Relaxed structures from a DFT study of Mg on Al's site next to Ti on Al's site in AlN (P63mc)

They can include metastable forms and reference structures, such as a clean host or a free molecule. Learned potentials proposed many of the starting structures, and made any amorphous part.

A periodic cell (Al148MgN150Ti), relaxed in r2SCAN:
300
Lattice="15.5355 0 0 -7.7677 13.4541 0 0 0 14.9367" pbc="T T T"
Al -0.001 1.794 0
Al 3.105 1.794 0.001
Al 6.212 1.791 0.001
Al 9.32 1.793 0
Al 12.428 1.793 0
Al -1.554 4.485 -0.001
Al 1.551 4.484 0.001
Al 4.658 4.484 0.001
Al 7.764 4.482 0.013
Al 10.878 4.482 0.004
Al -3.104 7.176 0.003
Al -0.001 7.176 0
Al 3.103 7.177 0.001
Al 6.209 7.175 0.013
Al -4.66 9.871 0.003
Al -1.555 9.867 -0.001
Al 1.551 9.867 0.001
Al 4.658 9.867 0
Al 7.766 9.872 0.004
Al -6.215 12.558 -0.001
Al -3.108 12.558 0
Al -0.001 12.556 0.001
Al 3.105 12.557 0.001
Al 6.213 12.559 0
N -0.001 1.794 1.901
N 3.105 1.794 1.902
N 6.213 1.792 1.902
N 9.32 1.791 1.9
N 12.428 1.792 1.901
N -1.553 4.484 1.899
N 1.552 4.485 1.901
N 4.657 4.484 1.902
N 7.765 4.482 1.918
N 10.875 4.48 1.905
N -3.103 7.177 1.903
N 0 7.177 1.9
N 3.104 7.177 1.902
N 6.21 7.176 1.918
N 9.319 7.175 1.9
N -4.658 9.87 1.903
N -1.552 9.868 1.899
N 1.552 9.867 1.901
N 4.656 9.868 1.9
N 7.763 9.871 1.905
N -6.215 12.559 1.899
N -3.107 12.558 1.9
N -0.001 12.557 1.901
N 3.105 12.557 1.901
N 6.212 12.559 1.901
Al 1.552 0.897 2.49
Al 4.658 0.895 2.488
Al 7.767 0.895 2.489
Al 10.875 0.896 2.488
Al 13.981 0.898 2.489
Al -0.002 3.587 2.49
Al 3.103 3.586 2.49
Al 6.207 3.583 2.486
Al 9.326 3.582 2.485
Al 12.431 3.586 2.488
Al -1.552 6.278 2.487
Al 1.55 6.278 2.488
Al 4.652 6.276 2.486
Al 7.771 6.281 2.487
Al 10.877 6.279 2.478
Al -3.105 8.972 2.486
Al -0.002 8.97 2.489
Al 3.104 8.971 2.489
Al 6.21 8.978 2.485
Al 9.322 8.973 2.478
Al -4.661 11.663 2.487
Al -1.555 11.66 2.489
Al 1.552 11.66 2.489
Al 4.659 11.663 2.488
Al 7.767 11.665 2.488
N 1.552 0.898 4.39
N 4.658 0.897 4.388
N 7.766 0.896 4.39
N 10.875 0.896 4.388
N 13.981 0.898 4.389
N -0.001 3.587 4.39
N 3.104 3.587 4.391
N 6.206 3.583 4.388
N 9.324 3.581 4.385
N 12.431 3.586 4.387
N -1.55 6.276 4.385
N 1.551 6.278 4.388
N 4.652 6.275 4.388
N 7.768 6.28 4.417
N 10.878 6.278 4.384
N -3.105 8.972 4.383
N -0.001 8.97 4.388
N 3.105 8.97 4.39
N 6.209 8.977 4.385
N 9.321 8.975 4.384
N -4.662 11.666 4.385
N -1.554 11.661 4.388
N 1.552 11.661 4.39
N 4.659 11.662 4.388
N 7.767 11.665 4.387
Al 7.768 4.463 4.938
Al 6.195 7.187 4.938
Al -0.002 1.794 4.98
Al 3.104 1.792 4.979
Al 6.211 1.786 4.977
Al 9.323 1.787 4.977
Al 12.429 1.793 4.978
Al -1.553 4.485 4.979
Al 1.55 4.485 4.979
Al 4.654 4.482 4.977
Al 10.879 4.481 4.97
Al -3.099 7.179 4.97
Al -0.002 7.176 4.978
Al 3.098 7.178 4.977
Al 9.341 7.188 4.956
Al -4.655 9.873 4.97
Al -1.554 9.867 4.979
Al 1.55 9.867 4.979
Al 4.654 9.873 4.977
Al 7.766 9.873 4.97
Al -6.215 12.558 4.979
Al -3.108 12.557 4.978
Al -0.002 12.555 4.979
Al 3.106 12.557 4.978
Al 6.213 12.559 4.978
N -0.001 1.794 6.879
N 3.106 1.793 6.88
N 6.21 1.782 6.877
N 9.322 1.782 6.878
N 12.427 1.791 6.877
N 7.765 4.43 6.856
N -1.554 4.486 6.88
N 1.552 4.486 6.88
N 4.659 4.485 6.881
N 10.875 4.474 6.863
N -3.089 7.183 6.862
N 0.001 7.178 6.876
N 3.094 7.179 6.877
N 6.164 7.202 6.856
N 9.362 7.2 6.882
N -4.646 9.88 6.862
N -1.551 9.869 6.878
N 1.551 9.868 6.879
N 4.65 9.875 6.878
N 7.758 9.873 6.863
N -6.215 12.558 6.88
N -3.105 12.558 6.876
N -0.001 12.556 6.879
N 3.104 12.556 6.878
N 6.21 12.559 6.877
Ti 7.753 6.271 7.427
Al 1.551 0.896 7.471
Al 4.655 0.89 7.472
Al 7.767 0.89 7.472
Al 10.879 0.891 7.471
Al 13.981 0.897 7.471
Al -0.003 3.587 7.471
Al 3.098 3.583 7.472
Al 6.186 3.556 7.48
Al 9.35 3.561 7.475
Al 12.433 3.583 7.473
Al -1.547 6.281 7.473
Al 1.544 6.279 7.472
Al 4.619 6.271 7.48
Al 10.929 6.262 7.487
Al -3.106 8.971 7.47
Al -0.002 8.97 7.47
Al 3.1 8.973 7.472
Al 6.205 9.009 7.475
Al 9.333 9.027 7.487
Al -4.656 11.666 7.473
Al -1.555 11.659 7.47
Al 1.551 11.66 7.47
Al 4.657 11.668 7.471
Al 7.765 11.668 7.473
N 7.647 6.21 9.293
N 10.988 6.211 9.33
N 9.319 9.103 9.33
N 1.552 0.9 9.37
N 4.659 0.898 9.37
N 7.767 0.895 9.371
N 10.874 0.894 9.37
N 13.98 0.897 9.369
N 0.001 3.586 9.369
N 3.103 3.587 9.37
N 6.199 3.566 9.37
N 9.321 3.584 9.368
N 12.44 3.564 9.369
N -1.528 6.278 9.37
N 1.553 6.278 9.37
N 4.633 6.278 9.37
N -3.107 8.971 9.369
N 0.001 8.971 9.37
N 3.105 8.971 9.371
N 6.21 8.973 9.368
N -4.649 11.684 9.37
N -1.552 11.662 9.37
N 1.553 11.661 9.369
N 4.656 11.662 9.37
N 7.752 11.684 9.369
Al -0.002 1.794 9.959
Al 3.105 1.792 9.96
Al 6.209 1.78 9.967
Al 9.322 1.789 9.964
Al 12.431 1.787 9.963
Al -1.554 4.485 9.957
Al 1.55 4.485 9.96
Al 4.653 4.481 9.964
Al 7.754 4.45 9.964
Al 10.896 4.483 9.96
Al -3.096 7.164 9.957
Al 0.004 7.178 9.963
Al 3.092 7.179 9.967
Al 6.176 7.182 9.964
Mg 9.346 7.191 9.957
Al -4.666 9.883 9.957
Al -1.557 9.865 9.959
Al 1.55 9.869 9.961
Al 4.657 9.871 9.964
Al 7.776 9.887 9.96
Al -6.215 12.558 9.957
Al -3.104 12.561 9.963
Al 0 12.555 9.961
Al 3.104 12.556 9.962
Al 6.209 12.564 9.963
N -0.002 1.794 11.86
N 3.106 1.794 11.86
N 6.213 1.793 11.864
N 9.319 1.795 11.862
N 12.427 1.791 11.863
N -1.554 4.484 11.859
N 1.553 4.485 11.86
N 4.659 4.485 11.862
N 7.763 4.485 11.857
N 10.876 4.48 11.865
N -3.105 7.175 11.864
N 0.002 7.177 11.863
N 3.105 7.176 11.864
N 6.211 7.173 11.857
N -4.661 9.87 11.864
N -1.554 9.867 11.86
N 1.553 9.867 11.86
N 4.66 9.866 11.862
N 7.763 9.871 11.865
N -6.216 12.559 11.859
N -3.106 12.56 11.863
N 0 12.558 11.86
N 3.105 12.557 11.861
N 6.21 12.559 11.863
N 9.315 7.173 11.991
Al 1.552 0.896 12.448
Al -0.002 3.588 12.448
Al 3.104 3.587 12.45
Al 12.428 3.587 12.449
Al -1.556 6.279 12.448
Al -3.112 8.968 12.446
Al -0.002 8.97 12.449
Al -4.662 11.659 12.448
Al -1.555 11.659 12.449
Al 1.552 11.66 12.45
Al 7.766 11.661 12.449
Al 4.658 0.896 12.452
Al 7.767 0.896 12.451
Al 10.874 0.897 12.45
Al 13.981 0.897 12.451
Al 6.212 3.587 12.454
Al 9.323 3.592 12.451
Al 1.551 6.278 12.452
Al 4.659 6.279 12.454
Al 7.772 6.282 12.472
Al 10.869 6.282 12.462
Al 3.105 8.971 12.451
Al 6.218 8.97 12.451
Al 9.32 8.964 12.462
Al 4.66 11.661 12.45
N 1.552 0.899 14.348
N 10.873 0.897 14.35
N 0 3.587 14.348
N 3.105 3.588 14.35
N -1.55 6.278 14.35
N 0 8.97 14.349
N -4.661 11.665 14.35
N -1.554 11.661 14.349
N 1.552 11.66 14.349
N 4.659 11.661 14.35
N 4.659 0.898 14.351
N 7.766 0.896 14.35
N 13.981 0.898 14.35
N 6.212 3.586 14.354
N 9.318 3.589 14.354
N 12.43 3.584 14.35
N 1.553 6.278 14.351
N 4.657 6.279 14.354
N 7.749 6.269 14.377
N 10.887 6.27 14.371
N -3.107 8.97 14.351
N 3.105 8.97 14.35
N 6.212 8.967 14.354
N 9.32 8.986 14.371
N 7.765 11.664 14.35
Al 9.321 7.176 14.915

A periodic cell (Al148MgN150Ti, charge -1, net moment 1 μB), relaxed in r2SCAN:
300
Lattice="15.5355 0 0 -7.7677 13.4541 0 0 0 14.9367" pbc="T T T"
Al -0.004 1.793 0.002
Al 3.105 1.796 0.002
Al 6.212 1.798 -0.001
Al -1.551 4.49 0.003
Al 1.553 4.483 0.002
Al 4.658 4.484 0.001
Al 7.76 4.49 0.003
Al -3.11 7.174 0
Al -0.009 7.163 0.002
Al 3.109 7.173 -0.001
Al 6.214 7.168 0.003
Al 9.318 7.175 0
Al -4.664 9.867 0
Al -6.21 12.558 0.003
Al -3.123 12.557 0.002
N 0.003 1.796 1.903
N 3.103 1.797 1.902
N 6.196 1.815 1.9
N 9.314 1.799 1.906
N 12.444 1.82 1.904
N -1.552 4.486 1.904
N 1.553 4.481 1.902
N 4.657 4.484 1.902
N 7.762 4.489 1.905
N 10.872 4.487 1.903
N -0.016 7.147 1.902
N -3.112 7.173 1.902
N 3.116 7.151 1.9
N 6.214 7.17 1.905
N 9.318 7.175 1.902
N 1.539 9.725 1.862
N -4.666 9.865 1.902
N -1.56 9.864 1.901
N 4.66 9.859 1.906
N 7.768 9.864 1.903
N -6.213 12.56 1.904
N -3.141 12.559 1.902
N -0.131 12.617 1.862
N 6.244 12.559 1.904
N 3.21 12.618 2.016
Ti 1.589 11.682 2.351
Al 1.552 0.898 2.49
Al 4.656 0.898 2.488
Al 7.746 0.914 2.489
Al 10.892 0.937 2.509
Al 13.981 0.898 2.487
Al -0.001 3.587 2.49
Al 3.105 3.588 2.491
Al 6.208 3.595 2.493
Al 9.317 3.59 2.49
Al 12.431 3.597 2.492
Al -1.562 6.271 2.495
Al 1.551 6.275 2.488
Al 4.663 6.272 2.493
Al 7.767 6.279 2.493
Al 10.871 6.278 2.49
Al -0.016 8.936 2.494
Al 3.11 8.943 2.489
Al -3.111 8.968 2.489
Al 6.213 8.966 2.49
Al 9.318 8.968 2.49
Al -4.673 11.658 2.495
Al -1.591 11.664 2.494
Al 4.703 11.657 2.509
Al 7.777 11.66 2.492
N 1.554 0.897 4.392
N 4.658 0.898 4.391
N 7.764 0.905 4.392
N 10.88 0.924 4.413
N 13.984 0.899 4.394
N 0 3.589 4.392
N 3.106 3.588 4.392
N 6.211 3.591 4.394
N 9.319 3.594 4.393
N 12.43 3.597 4.395
N -1.556 6.279 4.395
N 1.552 6.278 4.391
N 4.661 6.276 4.394
N 7.768 6.28 4.393
N 10.873 6.281 4.391
N -3.109 8.969 4.391
N -0.004 8.965 4.394
N 3.111 8.963 4.392
N 6.217 8.966 4.393
N 9.321 8.968 4.391
N -4.662 11.659 4.395
N -1.56 11.66 4.394
N 1.556 11.663 4.449
N 4.686 11.653 4.413
N 7.776 11.659 4.395
Al 0 1.795 4.979
Al 3.106 1.794 4.979
Al 6.212 1.795 4.98
Al 9.32 1.797 4.985
Al 12.433 1.802 4.988
Al -1.553 4.487 4.982
Al 1.553 4.485 4.98
Al 4.659 4.485 4.982
Al 7.766 4.486 4.98
Al 10.874 4.486 4.98
Al -3.109 7.177 4.981
Al -0.001 7.176 4.982
Al 3.106 7.175 4.98
Al 6.214 7.175 4.98
Al 9.32 7.176 4.981
Al -4.662 9.866 4.981
Al -1.553 9.868 4.98
Al 1.558 9.873 4.973
Al 4.662 9.865 4.985
Al 7.768 9.866 4.98
Al -6.212 12.558 4.982
Al -3.108 12.558 4.982
Al 0.007 12.56 4.973
Al 3.114 12.562 4.961
Al 6.223 12.559 4.988
N 0.002 1.796 6.879
N 3.106 1.795 6.88
N 6.211 1.796 6.88
N 9.318 1.797 6.886
N 12.433 1.799 6.887
N -1.553 4.486 6.882
N 1.553 4.485 6.88
N 4.659 4.485 6.882
N 7.766 4.486 6.88
N 10.874 4.487 6.88
N -3.109 7.176 6.881
N -0.001 7.174 6.882
N 3.107 7.173 6.88
N 6.214 7.175 6.88
N 9.32 7.176 6.881
N -4.662 9.866 6.881
N -1.556 9.866 6.881
N 1.552 9.859 6.883
N 4.661 9.864 6.886
N 7.768 9.866 6.88
N -6.213 12.559 6.882
N -3.11 12.558 6.882
N -0.008 12.561 6.883
N 3.115 12.563 6.876
N 6.22 12.56 6.887
Al 1.553 0.898 7.47
Al 4.659 0.898 7.469
Al 7.765 0.896 7.469
Al 10.876 0.895 7.468
Al 13.984 0.899 7.47
Al 0 3.588 7.47
Al 3.106 3.588 7.47
Al 6.213 3.588 7.469
Al 9.32 3.589 7.469
Al 12.428 3.591 7.471
Al -1.555 6.28 7.469
Al 1.553 6.279 7.469
Al 4.66 6.279 7.469
Al 7.767 6.279 7.47
Al 10.873 6.279 7.471
Al -3.108 8.97 7.469
Al 0.001 8.97 7.469
Al 3.104 8.969 7.469
Al 6.214 8.969 7.469
Al 9.32 8.97 7.471
Al -4.661 11.66 7.469
Al -1.553 11.662 7.469
Al 1.557 11.663 7.452
Al 4.659 11.664 7.468
Al 7.769 11.66 7.471
N 1.553 0.898 9.369
N 4.658 0.898 9.367
N 7.764 0.898 9.367
N 10.875 0.895 9.37
N 13.985 0.9 9.364
N 0 3.588 9.369
N 3.106 3.588 9.369
N 6.213 3.589 9.368
N 9.32 3.592 9.365
N 12.427 3.592 9.367
N -1.556 6.279 9.368
N 1.553 6.277 9.367
N 4.66 6.278 9.368
N 7.767 6.279 9.368
N 10.873 6.279 9.37
N -3.11 8.969 9.368
N -0.002 8.969 9.368
N 3.105 8.967 9.367
N 6.216 8.968 9.365
N 9.32 8.969 9.37
N -4.662 11.659 9.368
N -1.556 11.66 9.368
N 1.555 11.662 9.362
N 4.658 11.662 9.37
N 7.77 11.658 9.367
Al -0.001 1.794 9.961
Al 3.106 1.794 9.96
Al 6.213 1.794 9.958
Al 9.319 1.795 9.953
Al 12.429 1.795 9.955
Al -1.555 4.485 9.959
Al 1.552 4.485 9.96
Al 4.66 4.485 9.958
Al 7.767 4.485 9.959
Al 10.873 4.484 9.961
Al -3.109 7.176 9.959
Al -0.001 7.175 9.956
Al 3.106 7.176 9.958
Al 6.213 7.176 9.959
Al 9.32 7.176 9.96
Al -4.662 9.866 9.959
Al -1.555 9.866 9.956
Al 1.553 9.871 9.958
Al 4.66 9.866 9.953
Al 7.766 9.867 9.961
Al -6.216 12.557 9.959
Al -3.109 12.558 9.956
Al 0.003 12.556 9.958
Al 3.103 12.556 9.979
Al 6.214 12.559 9.955
N 9.312 1.803 11.841
N 12.438 1.801 11.843
N 4.663 9.855 11.841
N 6.224 12.563 11.843
N 0.001 1.796 11.859
N 3.105 1.795 11.858
N 6.208 1.796 11.855
N -1.553 4.486 11.855
N 1.552 4.484 11.858
N 4.658 4.484 11.857
N 7.764 4.487 11.856
N 10.873 4.485 11.859
N -3.11 7.175 11.858
N -0.002 7.169 11.852
N 3.105 7.17 11.854
N 6.213 7.173 11.856
N 9.319 7.175 11.859
N -4.663 9.866 11.858
N -1.559 9.864 11.852
N 1.55 9.861 11.856
N 7.766 9.866 11.859
N -6.214 12.559 11.855
N -3.114 12.56 11.852
N -0.007 12.558 11.856
N 3.102 12.555 11.888
Al 1.552 0.897 12.449
Al 4.659 0.897 12.448
Al 7.769 0.901 12.441
Al 13.978 0.896 12.449
Al -0.002 3.588 12.449
Al 3.105 3.588 12.448
Al 6.212 3.588 12.447
Al -1.555 6.277 12.447
Al 1.552 6.279 12.448
Al 4.659 6.278 12.447
Al 7.765 6.278 12.45
Al -3.11 8.969 12.45
Al -0.006 8.964 12.442
Al 3.11 8.97 12.441
Al -4.664 11.661 12.448
Al -1.562 11.659 12.442
Al 10.874 0.92 12.457
Al 9.317 3.587 12.452
Al 12.429 3.587 12.451
Al 10.873 6.277 12.451
Al 6.211 8.968 12.452
Al 9.318 8.97 12.451
Al 4.679 11.649 12.457
Al 1.537 11.652 12.49
Al 7.767 11.663 12.451
N 1.554 0.899 14.349
N 4.656 0.899 14.349
N 7.76 0.912 14.335
N 13.984 0.899 14.35
N 10.875 1.043 14.305
N 0.001 3.589 14.349
N 3.105 3.588 14.348
N 6.208 3.592 14.346
N 9.305 3.614 14.35
N 12.441 3.615 14.347
N -1.559 6.276 14.345
N 1.552 6.275 14.349
N 4.661 6.273 14.346
N 7.766 6.278 14.348
N 10.872 6.282 14.349
N -0.029 8.936 14.333
N 6.228 8.944 14.35
N -3.115 8.966 14.348
N 3.116 8.957 14.335
N 9.321 8.967 14.349
N 4.786 11.589 14.305
N -4.667 11.659 14.345
N -1.598 11.654 14.333
N 7.797 11.659 14.347
N 1.435 11.593 14.372
Al 9.325 1.809 14.93
Al 12.423 1.815 14.932
Al 10.873 4.484 14.934
Al 1.534 9.823 14.914
Al -1.558 9.865 14.931
Al 4.675 9.864 14.93
Al 7.766 9.866 14.934
Al 6.229 12.544 14.932
Al -0.048 12.564 14.914
Mg 3.136 12.575 14.89

A periodic cell (Al148MgN150Ti, charge +1, net moment 1 μB), relaxed in HSEsol:
300
Lattice="15.4668 0 0 -7.7334 13.3947 0 0 0 14.8366" pbc="T T T"
Al 0 1.787 0
Al 3.091 1.786 0
Al 6.185 1.782 0.001
Al 9.279 1.78 0
Al 12.374 1.783 0.001
Al -1.545 4.464 0
Al 1.545 4.464 0
Al 4.636 4.463 0.001
Al 7.732 4.453 0.015
Al 10.828 4.453 0.006
Al 0.002 7.145 0
Al 3.089 7.146 0.001
Al 9.281 7.145 0.008
Al -3.082 7.15 0.005
Al 6.176 7.15 0.015
Al -4.629 9.831 0.005
Al -1.543 9.826 0
Al 1.545 9.824 0
Al 4.634 9.826 0
Al 7.723 9.831 0.005
Al -6.188 12.505 0
Al -3.092 12.504 0
Al -0.001 12.501 0
Al 3.091 12.501 0
Al 6.184 12.505 0.001
N -0.001 1.786 1.889
N 3.092 1.786 1.89
N 6.186 1.785 1.89
N 9.279 1.785 1.89
N 12.372 1.786 1.89
N -1.547 4.465 1.889
N 1.545 4.465 1.89
N 4.637 4.464 1.891
N 7.732 4.468 1.907
N 10.827 4.466 1.893
N -3.095 7.144 1.892
N -0.001 7.145 1.889
N 3.092 7.145 1.89
N 6.188 7.143 1.907
N 9.278 7.144 1.9
N -4.642 9.823 1.892
N -1.548 9.823 1.889
N 1.545 9.823 1.89
N 4.638 9.823 1.89
N 7.733 9.823 1.893
N -6.188 12.503 1.889
N -3.094 12.501 1.889
N -0.001 12.501 1.89
N 3.091 12.501 1.889
N 6.185 12.502 1.89
Al 1.545 0.894 2.472
Al 4.637 0.892 2.47
Al 7.732 0.89 2.471
Al 10.827 0.891 2.471
Al 13.92 0.894 2.471
Al -0.001 3.571 2.472
Al 3.088 3.57 2.472
Al 6.178 3.566 2.47
Al 9.285 3.565 2.471
Al 12.377 3.569 2.472
Al -1.544 6.249 2.472
Al 1.543 6.25 2.47
Al 4.63 6.247 2.47
Al 10.831 6.25 2.476
Al 7.735 6.253 2.485
Al -3.091 8.932 2.472
Al -0.001 8.93 2.472
Al 3.09 8.931 2.471
Al 6.182 8.939 2.47
Al 9.281 8.935 2.476
Al -4.641 11.613 2.471
Al -1.548 11.609 2.472
Al 1.545 11.609 2.471
Al 4.638 11.611 2.471
Al 7.732 11.615 2.472
N 1.544 0.893 4.362
N 4.636 0.892 4.36
N 7.732 0.892 4.361
N 10.826 0.892 4.36
N 13.919 0.893 4.36
N -0.002 3.571 4.362
N 3.09 3.571 4.363
N 6.179 3.568 4.362
N 9.283 3.567 4.362
N 12.374 3.571 4.361
N -1.547 6.249 4.36
N 1.543 6.25 4.36
N 4.632 6.248 4.362
N 7.735 6.253 4.402
N 10.827 6.251 4.37
N -3.095 8.93 4.361
N -0.002 8.93 4.361
N 3.091 8.93 4.361
N 6.183 8.936 4.362
N 9.279 8.932 4.37
N -4.642 11.611 4.36
N -1.548 11.608 4.361
N 1.545 11.609 4.361
N 4.638 11.61 4.36
N 7.732 11.611 4.361
Al -0.002 1.786 4.944
Al 3.09 1.784 4.943
Al 6.182 1.776 4.941
Al 9.281 1.776 4.942
Al 12.373 1.784 4.942
Al 7.731 4.441 4.908
Al -1.546 4.464 4.945
Al 1.542 4.464 4.943
Al 4.631 4.461 4.942
Al 10.832 4.46 4.942
Al -3.085 7.147 4.944
Al -0.002 7.145 4.942
Al 3.082 7.146 4.941
Al 6.164 7.156 4.908
Al 9.298 7.155 4.937
Al -4.634 9.83 4.944
Al -1.546 9.824 4.945
Al 1.543 9.824 4.943
Al 4.631 9.83 4.942
Al 7.73 9.831 4.942
Al -6.188 12.504 4.945
Al -3.094 12.501 4.942
Al -0.002 12.499 4.943
Al 3.091 12.501 4.942
Al 6.184 12.504 4.942
N -0.002 1.786 6.834
N 3.092 1.785 6.834
N 6.182 1.773 6.831
N 9.28 1.775 6.834
N 12.371 1.782 6.832
N 7.728 4.417 6.822
N -1.548 4.465 6.836
N 1.544 4.466 6.834
N 4.637 4.464 6.836
N 10.826 4.456 6.831
N -3.08 7.149 6.83
N 0 7.147 6.831
N 3.079 7.148 6.831
N 6.142 7.164 6.822
N -4.63 9.833 6.83
N -1.546 9.824 6.835
N 1.543 9.824 6.833
N 4.629 9.83 6.834
N 7.724 9.828 6.831
N -6.188 12.502 6.836
N -3.092 12.502 6.831
N -0.002 12.499 6.833
N 3.089 12.5 6.832
N 6.181 12.503 6.832
N 9.309 7.161 6.868
Al 1.543 0.894 7.418
Al 4.633 0.885 7.418
Al 7.731 0.884 7.418
Al 10.83 0.885 7.418
Al 13.919 0.893 7.417
Al 6.153 3.536 7.426
Al 9.307 3.541 7.425
Al -0.002 3.57 7.418
Al 3.082 3.566 7.418
Al 12.382 3.562 7.42
Al 4.591 6.241 7.426
Ti 7.708 6.237 7.377
Al 10.882 6.229 7.44
Al -1.537 6.251 7.421
Al 1.536 6.25 7.418
Al -3.089 8.933 7.422
Al -0.002 8.931 7.417
Al 3.084 8.934 7.418
Al 6.172 8.97 7.425
Al 9.288 8.99 7.44
Al -4.636 11.619 7.421
Al -1.547 11.608 7.417
Al 1.544 11.608 7.416
Al 4.634 11.617 7.418
Al 7.728 11.622 7.42
N 7.612 6.182 9.243
N 1.545 0.897 9.307
N 4.637 0.893 9.307
N 7.732 0.891 9.309
N 10.825 0.89 9.308
N 13.919 0.893 9.306
N 6.168 3.548 9.308
N 12.387 3.548 9.308
N 0.001 3.57 9.308
N 3.088 3.57 9.307
N 9.28 3.567 9.31
N -1.521 6.249 9.309
N 1.545 6.25 9.307
N 4.609 6.248 9.308
N 10.938 6.183 9.299
N -3.093 8.931 9.313
N 0.001 8.931 9.308
N 3.09 8.931 9.309
N 6.181 8.933 9.309
N 9.276 9.061 9.299
N -4.629 11.634 9.309
N -1.546 11.61 9.308
N 1.545 11.609 9.307
N 4.636 11.611 9.308
N 7.718 11.634 9.308
Mg 9.292 7.152 9.805
Al -0.002 1.786 9.889
Al 3.09 1.784 9.89
Al 6.18 1.768 9.896
Al 9.28 1.775 9.894
Al 12.377 1.775 9.892
Al 7.714 4.418 9.888
Al 10.85 4.443 9.892
Al -1.544 4.462 9.888
Al 1.543 4.464 9.89
Al 4.628 4.459 9.894
Al -3.065 7.139 9.89
Al 0.008 7.147 9.893
Al 3.074 7.148 9.896
Al 6.135 7.152 9.888
Al -1.544 9.825 9.891
Al 1.543 9.826 9.891
Al 4.629 9.83 9.894
Al -4.631 9.851 9.89
Al 7.725 9.856 9.892
Al -6.188 12.507 9.888
Al -3.088 12.508 9.893
Al 0 12.498 9.891
Al 3.089 12.5 9.892
Al 6.178 12.512 9.892
N -0.002 1.786 11.781
N 3.093 1.787 11.781
N 6.186 1.783 11.784
N 9.278 1.785 11.783
N 12.372 1.78 11.783
N -1.547 4.465 11.782
N 1.546 4.466 11.781
N 4.64 4.466 11.783
N 7.729 4.46 11.774
N 10.83 4.452 11.787
N -3.08 7.147 11.786
N 0.006 7.147 11.783
N 3.09 7.146 11.784
N 6.18 7.144 11.774
N -4.631 9.835 11.786
N -1.544 9.825 11.782
N 1.546 9.825 11.781
N 4.638 9.823 11.783
N 7.723 9.834 11.787
N -6.188 12.503 11.782
N -3.089 12.507 11.783
N 0.001 12.502 11.781
N 3.091 12.501 11.782
N 6.18 12.505 11.783
N 9.282 7.146 11.992
Al 1.545 0.896 12.363
Al 4.638 0.894 12.367
Al 7.733 0.889 12.366
Al 10.826 0.89 12.365
Al 13.92 0.894 12.366
Al 0.001 3.571 12.363
Al 3.089 3.57 12.364
Al 6.177 3.561 12.368
Al 9.281 3.565 12.368
Al 12.383 3.559 12.366
Al -1.532 6.249 12.365
Al 1.545 6.25 12.367
Al 4.625 6.249 12.368
Al 7.67 6.215 12.388
Al 10.893 6.215 12.378
Al -3.086 8.935 12.366
Al 0.001 8.932 12.365
Al 3.089 8.933 12.366
Al 6.181 8.936 12.368
Al 9.281 9.007 12.378
Al -4.635 11.624 12.365
Al -1.545 11.61 12.365
Al 1.545 11.609 12.365
Al 4.636 11.611 12.365
Al 7.726 11.625 12.366
N 1.546 0.894 14.253
N 4.639 0.895 14.256
N 7.732 0.893 14.255
N 10.826 0.893 14.255
N 13.92 0.894 14.255
N 0 3.572 14.253
N 3.093 3.573 14.254
N 6.188 3.574 14.257
N 9.277 3.573 14.259
N 12.373 3.571 14.255
N 7.73 6.25 14.269
N 10.828 6.25 14.265
N -1.546 6.25 14.255
N 1.547 6.25 14.256
N 4.641 6.252 14.257
N -3.093 8.931 14.256
N 0 8.93 14.254
N 3.092 8.93 14.255
N 6.185 8.928 14.258
N 9.279 8.932 14.265
N -4.641 11.611 14.255
N -1.547 11.61 14.254
N 1.545 11.609 14.254
N 4.639 11.609 14.255
N 7.732 11.61 14.255
